Formula & Space group & Case & Functional & Remark & Result & experiment \\
\hline
CaV2O4 & I41/amd, #141 & chromium-on-vanadium substitution (Cr_V), 1 in 8 & DFT-PBEsol & doubtful: the moment doesn't fit the electron count, so bands are partly filled on this k-mesh & average DOS within approximately ±0.4 eV of the Fermi level 0.706 states/eV per atom; electron spin polarization in an energy window around EF -4.02 %; total spin magnetic moment of the cell 1.137 μB; highest spin moment of any atom 2.456 μB & - \\
Sn5Ge7 & P3m1, #156 & neutral germanium vacancy (VGe) (site 2 of 7), 36-atom cell & DFT (LDA) & doubtful & total spin magnetic moment of the cell 0.161 μB; highest spin moment of any atom 0.026 μB & - \\
Mg4Zr2AgAu3Ga4 & Pm, #6 & - & vdW-DF3-opt2 & doubtful: it includes the strain energy of another functional's geometry & ΔE_mix vs. R-3m Mg2ZrAu2Ga2 and R-3m Mg2ZrAg2Ga2 0.827 meV atom⁻¹ & - \\
zinc-blende AlAs & - & - & PET-OMAD-S (machine-learned potential) & - & formation energy from the elements -0.43 eV/atom & formation enthalpy = -116.32 kJ/mol (298.15 K) \\
Zr2S3Se & C2/m, #12 & phosphorus-on-selenium substitution (PSe), 1 in 6 & r2SCAN+D3(BJ) & - & substitution energy E_sub 2.54 eV & - \\
Hf3PtSe8 & C2/m, #12 & neutral selenium vacancy (VSe) (site 3 of 4), 36-atom cell & rVV10 & doubtful & total spin magnetic moment of the cell 0.222 μB; highest spin moment of any atom 0.074 μB & - \\
ScAgP2Se6 & - & nanosheet & HISS & - & IP 6.72 eV & - \\
NpOSe & P4/nmm, #129 & sulfur-on-selenium substitution (SSe), 1 in 8 & DFT-HSE06 & - & total spin magnetic moment of the cell 24.02 μB; highest spin moment of any atom 2.792 μB & - \\
CrRh5 & Cm, #8 & - & DFT-PBEsol & - & formation energy from the elements -0.06 eV/atom & - \\
SbGaS2Te & Cc & (010) surface, 18.6 Å film & N12 & doubtful: it includes the strain energy of another functional's geometry & γ_surf 0.01 J/m² & - \\
ZrVSe4 & P2/m, #10 & nanosheet, 1 layer & HISS & - & work function Φ 6.69 eV & - \\
Mg3Cd3Zn2O8 & Amm2 & neutral Mg-on-Cd antisite (site 1 of 2), 32-atom cell, from the pure elements & PBEsol+D3(BJ) & doubtful: it includes the strain energy of another functional's geometry & formation enthalpy -3.51 eV & - \\
BaN6 & P21/m & (010) surface, 10.8 Å film & DFT-HSE06 & - & IP 6.01 eV & - \\
Sr5Mg & - & film with its surfaces parallel to the (10-10) planes, about 12 Å thick ({11-20} on the underlying hexagonal axes), with Ba for the outermost Sr & HSEsol & - & work function Φ 2.40 eV & - \\
Zr3ZnIn2 & P4/mmm & (110) surface, 4.4 Å film & DFT-r2SCAN & - & γ_surf 1.45 J/m² & - \\
Y2Co2Zn & Immm, #71 & (100) face, 8.1 Å film & DFT-r2SCAN & - & work function Φ 3.35 eV & - \\
PdPt2NiGe2 & P3m1, #156 & copper-on-platinum substitution (CuPt) (next to 4 Ge, 3 Pd and 3 Pt), 1 in 12 & MACE-MPA-0 (machine-learned potential) & - & substitution energy E_sub 0.89 eV & - \\
HfSnGe2O8 & Imm2 & - & DFT-HSE06 & - & calculated direct band gap 3.538 eV & - \\
NaCl-type SnSe & - & chromium-on-tin substitution (CrSn), 1 in 16 & DFT-PBEsol & - & total spin magnetic moment of the cell 4 μB; highest spin moment of any atom 3.685 μB & - \\
In3P2As & Pm, #6 & neutral indium-on-arsenic antisite defect (InAs) (site 2 of 2), 24-atom cell & DFT-r2SCAN & - & average outward displacement of the defect's nearest neighbors 0.117 Å; greatest distance moved by any host atom 0.150 Å & - \\
SrPdBi2O6 & R3, #146 & antimony-on-bismuth substitution (SbBi) (site 2 of 2), 1 in 8 & DFT-PBEsol & - & calculated max. energy gap near EF 0.922 eV; calculated occupied-unoccupied gap 0.922 eV & - \\
SrNi2Ge & P63/mmc, #194 & neutral nickel-on-germanium antisite defect (NiGe), 32-atom cell & r2SCAN+rVV10 & - & average DOS within approximately ±0.4 eV of the Fermi level 0.604 states/eV per atom & - \\
GaAl2P3 & C2221, #20 & (110) face, 10.4 Å film & DFT-HSE06 & - & calculated band gap Eg 1.47 eV & - \\
ZnScAlSnN4 & Pm, #6 & - & LAK & - & calculated band gap Eg 1.43 eV & - \\